Calculated properties

Compound & Case & Method & Remark & Result \\
\hline
shorted PbZr$_{0.5}$Ti$_{0.5}$O$_3$-based FeCAP (P4mm phase, (001) orientation) with Ir(001) electrodes & 16 cation planes thick, ending in (Zr,Ti)O2 below and PbO above, ordered alloy, fcc Ir strained to fit the film, abrupt single-domain model, at the bottom electrode & LDA on r2SCAN+rVV10 geometries & the same calculation in r2SCAN+rVV10 missed its lab check; a band edge is near the Fermi level in r2SCAN+rVV10, so carriers may spill into the film; includes any change in the interface's bonding & Δφ$_{Bn}$ on switching P from pointing toward the electrode to pointing away from it 0.87 eV \\
short-circuited SrRuO$_3$/PbTiO$_3$/SrRuO$_3$ (001) capacitor with a tetragonal P4mm film and RuO$_2$-terminated electrodes & 17 cation planes thick, ending in PbO, cubic perovskite SrRuO3 strained to fit the film, abrupt single-domain model, with Ca in place of all the outermost cations at its top interface, at the top electrode & RPBE on r2SCAN+rVV10 geometries & the same calculation in r2SCAN+rVV10 missed its lab check; sensitive to spin; a band edge is near the Fermi level in r2SCAN+rVV10, so carriers may spill into the film; includes any change in the interface's bonding & Δφ$_{Bn}$ on switching P from pointing toward the electrode to pointing away from it 1.35 eV \\
MFM capacitor at V = 0 (film: Pca21 HfO$_2$ (111), both electrodes: Co (0001)) & 6 cation monolayers, misfit taken up by straining the hcp Co, atomically abrupt interfaces, no domain walls, polarization referred to the cubic fluorite structure & PBEsol with a finer k-mesh on r2SCAN+rVV10 geometries & the same calculation in r2SCAN+rVV10 missed its lab check; an electrode reconstructed; includes any change in the interface's bonding & Δφ$_{Bn}$ on switching P from pointing toward the electrode to pointing away from it -0.10 eV \\
a shorted capacitor of wurtzite Al0.86Sc0.14N (0001) between Ta(111) electrodes & 8 cation planes thick, ordered alloy with zigzag chains of the rarer cation, bcc Ta strained to fit the film, abrupt single-domain model & PBEsol on r2SCAN+rVV10 geometries & the same calculation in r2SCAN+rVV10 missed its lab check; an electrode reconstructed; includes any change in the interface's bonding & Δφ$_{Bn}$ on switching P from pointing toward the electrode to pointing away from it 0.10 eV \\
Pca2_1 Hf$_{0.5}$Zr$_{0.5}$O$_2$(111) ferroelectric capacitor with Ir(111) electrodes under short-circuit boundary conditions & 6 cation planes thick, ordered alloy, fcc Ir strained to fit the film, abrupt single-domain model, polarization counted from cubic fluorite, with 1/2 O removed and 1/2 F added for each outermost cation at its top interface, at the bottom electrode & TASK on r2SCAN+rVV10 geometries & the same calculation in r2SCAN+rVV10 missed its lab check; includes any change in the interface's bonding & Δφ$_{Bn}$ on switching P from pointing toward the electrode to pointing away from it -0.18 eV \\
a shorted capacitor of tetragonal (P4mm) PbTiO3 (001) between Au(001) electrodes & 17 cation planes thick, ending in TiO2, fcc Au strained to fit the film, abrupt single-domain model & LDA on r2SCAN+rVV10 geometries & the same calculation in r2SCAN+rVV10 missed its lab check; the electrode is strained by up to 5.7%; sensitive to the k-mesh; a band edge is near the Fermi level in r2SCAN+rVV10, so carriers may spill into the film; includes any change in the interface's bonding & Δφ$_{Bn}$ on switching P from pointing toward the electrode to pointing away from it 0.82 eV \\
a shorted capacitor of polar (Pca21) Hf0.5Zr0.5O2 (001) between Ta-ended TaN(111) electrodes & 8 cation planes thick, ordered alloy, rock-salt TaN strained to fit the film, abrupt single-domain model, polarization counted from cubic fluorite, with 1/2 F added for each outermost cation at its top interface, at the top electrode & RPBE on r2SCAN+rVV10 geometries & the same calculation in r2SCAN+rVV10 missed its lab check; an electrode reconstructed; includes any change in the interface's bonding & Δφ$_{Bn}$ on switching P from pointing toward the electrode to pointing away from it 0.45 eV \\
TiN/o-Hf$_{0.5}$Zr$_{0.5}$O$_2$/TiN stack in short circuit ((001)-oriented Pca2_1 film, Ti-terminated (111) electrodes) & 8 cation planes thick, ordered alloy, rock-salt TiN strained to fit the film, abrupt single-domain model, polarization counted from cubic fluorite, with 1/2 O removed and 1/2 N added for each outermost cation at its top interface, at the bottom electrode & spin-polarized r2SCAN+rVV10 on geometries relaxed without spin & the same calculation in r2SCAN+rVV10 missed its lab check; includes any change in the interface's bonding & Δφ$_{Bn}$ on switching P from pointing toward the electrode to pointing away from it 0.56 eV \\
MFM capacitor at V = 0 (film: Pca21 ZrO$_2$ (001), both electrodes: W (110)) & 8 cation planes thick, bcc W strained to fit the film, abrupt single-domain model, polarization counted from cubic fluorite, with 1/2 O removed and 1/2 N added for each outermost cation at its top interface, at the bottom electrode & TASK on r2SCAN+rVV10 geometries & the same calculation in r2SCAN+rVV10 missed its lab check; includes any change in the interface's bonding & Δφ$_{Bn}$ on switching P from pointing toward the electrode to pointing away from it -0.40 eV \\
MFM capacitor at V = 0 (film: Pca21 Hf$_{0.5}$Zr$_{0.5}$O$_2$ (111), both electrodes: Ru (0001)) & 6 cation planes thick, ordered alloy, hcp Ru strained to fit the film, abrupt single-domain model, polarization counted from cubic fluorite, with Mo in place of the metal of the electrode's first plane at its top interface, at the bottom electrode & LDA on r2SCAN+rVV10 geometries & the same calculation in r2SCAN+rVV10 missed its lab check; includes any change in the interface's bonding & Δφ$_{Bn}$ on switching P from pointing toward the electrode to pointing away from it -0.25 eV \\
a shorted capacitor of tetragonal (P4mm) BaTiO3 (001) between Pt(001) electrodes & 17 cation planes thick, ending in BaO, fcc Pt strained to fit the film, abrupt single-domain model, with Sr in place of all the outermost cations at its top interface, at the bottom electrode & PBEsol with a finer k-mesh on r2SCAN+rVV10 geometries & the same calculation in r2SCAN+rVV10 missed its lab check; includes any change in the interface's bonding & Δφ$_{Bn}$ on switching P from pointing toward the electrode to pointing away from it -0.46 eV \\
MFM capacitor at V = 0 (film: Pca21 Hf$_{0.5}$Zr$_{0.5}$O$_2$ (001), both electrodes: V (111)) & MFM stack with abrupt interfaces, single-domain ordered-alloy FE of 8 cation layers, BCC vanadium strained to the FE lattice, P counted from nonpolar cubic fluorite & PBEsol with a finer k-mesh on r2SCAN+rVV10 geometries & the same calculation in r2SCAN+rVV10 missed its lab check; an electrode reconstructed; includes any change in the interface's bonding & Δφ$_{Bn}$ on switching P from pointing toward the electrode to pointing away from it -0.21 eV \\
shorted PbTiO$_3$-based FeCAP (P4mm phase, (001) orientation) with Rh(001) electrodes & 16 cation planes thick, ending in TiO2 below and PbO above, fcc Rh strained to fit the film, abrupt single-domain model, at the bottom electrode & PBEsol on r2SCAN+rVV10 geometries & the same calculation in r2SCAN+rVV10 missed its lab check; carriers spilled into the film in r2SCAN+rVV10, so barriers and fields reflect a pinned band edge, not the interface; includes any change in the interface's bonding & Δφ$_{Bn}$ on switching P from pointing toward the electrode to pointing away from it 1.09 eV \\
(0001)-oriented wurtzite Zn$_{0.67}$Mg$_{0.33}$O between shorted (111)-oriented palladium electrodes & single-domain ordered-alloy slab with 8 cation planes, minority cations forming zigzag chains, fcc palladium strained to fit the slab, atomically abrupt interfaces & RPBE on r2SCAN+rVV10 geometries & the same calculation in r2SCAN+rVV10 missed its lab check; sensitive to spin; includes any change in the interface's bonding & Δφ$_{Bn}$ on switching P from pointing toward the electrode to pointing away from it -0.18 eV \\
(0001)-oriented wurtzite Zn$_{0.67}$Mg$_{0.33}$O between shorted (111)-oriented rhodium electrodes & single-domain ordered-alloy slab with 8 cation planes, minority cations forming zigzag chains, fcc rhodium strained to fit the slab, atomically abrupt interfaces & r2SCAN+rVV10 & this method missed its lab check; a band edge is near the Fermi level in r2SCAN+rVV10, so carriers may spill into the film; includes any change in the interface's bonding & Δφ$_{Bn}$ on switching P from pointing toward the electrode to pointing away from it -0.56 eV; effective screening length λ$_{eff}$ -0.029 angstrom \\
(0001)-oriented wurtzite Al$_{0.67}$Sc$_{0.33}$N between shorted (110)-oriented tungsten electrodes & 8 cation planes thick, ordered alloy with zigzag chains of the rarer cation, bcc W strained to fit the film, abrupt single-domain model, with 1/3 N removed for each outermost cation at its top interface, at the top electrode & LDA on r2SCAN+rVV10 geometries & the same calculation in r2SCAN+rVV10 missed its lab check; includes any change in the interface's bonding & Δφ$_{Bn}$ on switching P from pointing toward the electrode to pointing away from it -0.14 eV \\
Pca2_1 Hf$_{0.5}$Zr$_{0.5}$O$_2$(111) ferroelectric capacitor with Pt(111) electrodes under short-circuit boundary conditions & 6 cation planes thick, ordered alloy, fcc Pt strained to fit the film, abrupt single-domain model, polarization counted from cubic fluorite, with 1/2 N added for each outermost cation at its top interface, at the top electrode & PBEsol with a finer k-mesh on r2SCAN+rVV10 geometries & the same calculation in r2SCAN+rVV10 missed its lab check; an electrode reconstructed; includes any change in the interface's bonding & Δφ$_{Bn}$ on switching P from pointing toward the electrode to pointing away from it 0.69 eV \\
a shorted capacitor of wurtzite Al0.67Sc0.33N (0001) between Pt(111) electrodes & 8 cation planes thick, ordered alloy with zigzag chains of the rarer cation, fcc Pt strained to fit the film, abrupt single-domain model, with Ti in place of the metal of the electrode's first plane at its top interface, at the top electrode & r2SCAN+rVV10 & this method missed its lab check; an electrode reconstructed; includes any change in the interface's bonding & Δφ$_{Bn}$ on switching P from pointing toward the electrode to pointing away from it -0.31 eV; effective screening length λ$_{eff}$ -0.013 angstrom \\
shorted capacitor of wurtzite Al0.67Sc0.33N (0001) on Pt(111) and under Nb-ended NbN(111) & 8 cation planes thick, ordered alloy with zigzag chains of the rarer cation, fcc Pt and rock-salt NbN strained to fit the film, abrupt single-domain model, at the bottom electrode & r2SCAN+rVV10 & this method missed its lab check; the top electrode is strained by up to 5.0%; a band edge is near the Fermi level in r2SCAN+rVV10, so carriers may spill into the film; includes any change in the interface's bonding & Δφ$_{Bn}$ on switching P from pointing toward the electrode to pointing away from it -0.65 eV; effective screening length λ$_{eff}$ -0.028 angstrom \\
a shorted capacitor of polar (Pca21) Hf0.5Zr0.5O2 (001) between W(110) electrodes & 8 cation planes thick, ordered alloy, bcc W strained to fit the film, abrupt single-domain model, polarization counted from cubic fluorite, with Al in place of all the outermost cations and 1/2 O removed for each outermost cation at its top interface, at the top electrode & PBEsol on r2SCAN+rVV10 geometries & the same calculation in r2SCAN+rVV10 missed its lab check; includes any change in the interface's bonding & Δφ$_{Bn}$ on switching P from pointing toward the electrode to pointing away from it 0.75 eV \\
a shorted capacitor of wurtzite Al0.67Sc0.33N (0001) between Ti-ended TiN(111) electrodes & 8 cation planes thick, ordered alloy with zigzag chains of the rarer cation, rock-salt TiN strained to fit the film, single domain, with Y in place of all the outermost cations at its top interface, at the top electrode & PBEsol on r2SCAN+rVV10 geometries & the same calculation in r2SCAN+rVV10 missed its lab check; the electrode is strained by up to 5.6%; an interface reacted; carriers spilled into the film in r2SCAN+rVV10, so barriers and fields reflect a pinned band edge, not the interface; includes any change in the interface's bonding & Δφ$_{Bn}$ on switching P from pointing toward the electrode to pointing away from it -1.55 eV \\
a shorted capacitor of polar (Pca21) Hf0.5Zr0.5O2 (001) between Mo(110) electrodes & 8 cation planes thick, ordered alloy, bcc Mo strained to fit the film, abrupt single-domain model, polarization counted from cubic fluorite, with Al in place of the metal of the electrode's first plane at its top interface, at the top electrode & PBEsol with a finer k-mesh on r2SCAN+rVV10 geometries & the same calculation in r2SCAN+rVV10 missed its lab check; an electrode reconstructed; includes any change in the interface's bonding & Δφ$_{Bn}$ on switching P from pointing toward the electrode to pointing away from it 0.63 eV \\
a shorted capacitor of wurtzite ZnO (0001) between Ag(111) electrodes & 8 cation planes thick, fcc Ag strained to fit the film, abrupt single-domain model & PBEsol with a finer k-mesh on r2SCAN+rVV10 geometries & the same calculation in r2SCAN+rVV10 missed its lab check; sensitive to the k-mesh; a band edge is near the Fermi level in r2SCAN+rVV10, so carriers may spill into the film; includes any change in the interface's bonding & Δφ$_{Bn}$ on switching P from pointing toward the electrode to pointing away from it 0.26 eV \\
MFM capacitor at V = 0 (film: Pca21 Hf$_{0.5}$Zr$_{0.5}$O$_2$ (001), both electrodes: Zr (0001)) & film thickness 8 cation planes, ordered cation arrangement, misfit strain taken up by hcp Zr, sharp interfaces, no domain walls, P measured from cubic fluorite & RPBE on r2SCAN+rVV10 geometries & the same calculation in r2SCAN+rVV10 missed its lab check; the electrode is strained by up to 6.6%; an electrode reconstructed; includes any change in the interface's bonding & Δφ$_{Bn}$ on switching P from pointing toward the electrode to pointing away from it -0.58 eV \\
WN/o-ZrO$_2$/WN stack in short circuit ((001)-oriented Pca2_1 film, W-terminated (0001) electrodes) & 8 cation monolayers, single-domain state, abrupt contacts to NiAs-type WN strained onto the film, P defined relative to centrosymmetric cubic fluorite & PBEsol with a finer k-mesh on r2SCAN+rVV10 geometries & the same calculation in r2SCAN+rVV10 missed its lab check; the electrode is strained by up to 6.8%; includes any change in the interface's bonding & Δφ$_{Bn}$ on switching P from pointing toward the electrode to pointing away from it -0.19 eV \\
MFM capacitor at V = 0 (film: Pca21 HfO$_2$ (111), both electrodes: Ru (0001)) & 10 cation monolayers, misfit taken up by straining the hcp Ru, atomically abrupt interfaces, no domain walls, polarization referred to the cubic fluorite structure & r2SCAN+rVV10 & this method missed its lab check; includes any change in the interface's bonding & Δφ$_{Bn}$ on switching P from pointing toward the electrode to pointing away from it -0.30 eV; effective screening length λ$_{eff}$ -0.039 angstrom \\
(0001)-oriented wurtzite Al$_{0.67}$Sc$_{0.33}$N between shorted (110)-oriented molybdenum electrodes & 8 cation planes thick, ordered alloy with zigzag chains of the rarer cation, at -2% biaxial strain, bcc Mo strained to fit the film, abrupt single-domain model & LDA on r2SCAN+rVV10 geometries & the same calculation in r2SCAN+rVV10 missed its lab check; the electrode is strained by up to 6.3%; includes any change in the interface's bonding & Δφ$_{Bn}$ on switching P from pointing toward the electrode to pointing away from it -0.58 eV \\
slab of hexagonal wurtzite AlN(0001) in contact on both sides with the (0001) surface of short-circuited ruthenium electrodes & 8 cation planes thick, hcp Ru strained to fit the film, abrupt single-domain model, with 2/3 N added for each outermost cation at its top interface, at the bottom electrode & TASK on r2SCAN+rVV10 geometries & the same calculation in r2SCAN+rVV10 missed its lab check; includes any change in the interface's bonding & Δφ$_{Bn}$ on switching P from pointing toward the electrode to pointing away from it 0.00 eV \\
MoSi$_2$(001)/Pca2_1-Hf$_{0.5}$Zr$_{0.5}$O$_2$(001)/MoSi$_2$(001) junction in short circuit with Si termination of both electrodes & 8 cation planes thick, ordered alloy, tetragonal MoSi2 strained to fit the film, abrupt single-domain model, polarization counted from cubic fluorite & RPBE on r2SCAN+rVV10 geometries & the same calculation in r2SCAN+rVV10 missed its lab check; includes any change in the interface's bonding & Δφ$_{Bn}$ on switching P from pointing toward the electrode to pointing away from it -0.94 eV \\
slab of hexagonal wurtzite Al$_{0.67}$Sc$_{0.33}$N(0001) in contact on both sides with the (0001) surface of short-circuited ruthenium electrodes & 8 cation planes thick, ordered alloy with zigzag chains of the rarer cation, hcp Ru strained to fit the film, abrupt single-domain model, with 1/3 N removed for each outermost cation at its top interface, at the bottom electrode & PBEsol on r2SCAN+rVV10 geometries & the same calculation in r2SCAN+rVV10 missed its lab check; includes any change in the interface's bonding & Δφ$_{Bn}$ on switching P from pointing toward the electrode to pointing away from it -0.38 eV \\
capacitor stack at 0 V (film: wurtzite Al$_{0.86}$Sc$_{0.14}$N (0001), both electrodes: N-terminated MoN (0001)) & thickness 8 cation layers, zigzag-chain ordering of the minority cation, MoN in the NiAs structure strained to the film's in-plane lattice, single domain, abrupt interfaces & spin-polarized r2SCAN+rVV10 on geometries relaxed without spin & the same calculation in r2SCAN+rVV10 missed its lab check; an electrode reconstructed; sensitive to spin; includes any change in the interface's bonding & Δφ$_{Bn}$ on switching P from pointing toward the electrode to pointing away from it -0.92 eV \\